DFT results

Bi2OS2, atomically thin sheet
functional: mBEEF
IP: 5.7 eV

bismuth selenobromide, neutral selenium vacancy (V_Se) in a sheet, 36 atoms/cell
functional: mBEEF
remark: doubtful
IP: 6.2 eV

SnPt2Se6 (space group P-31m, No. 162), atomically thin sheet, 2 layers thick
functional: rev-vdW-DF2
IP: 5.7 eV

In3Ga2PSb4 (space group Imm2, No. 44), (100) facet, 8.8-Å-thick slab
functional: WC
IP: 4.5 eV

Pb3SnSe3Te (space group P4mm), (110) surface, 15.7 Å film
functional: r²SCAN
IP: 4.2 eV

MnRhCl6 (space group C2, No. 5), atomically thin sheet, 1L
functional: LDA
IP: 6.4 eV

SrTl2O2 (space group R-3m, No. 166), atomically thin sheet, 3 layers thick
functional: vdW-DF3-opt2
IP: 5.2 eV

MgCd2S3 (space group Cmc21, No. 36), (010) facet, 3.5-Å-thick slab
functional: GGA-PBEsol
IP: 6.0 eV